Calculated properties

Task: estimate the HSE06 result for Ir on Ti's site in rutile TiO2 [P42/mnm] (charge +1, spin 1, about D2h symmetry).
Answer: total spin-up minus spin-down population of the Ir atoms 1.18 electrons, total spin-up minus spin-down population of the O atoms 0.82 electrons and total spin-up minus spin-down population of the Ti atoms 0.00 electrons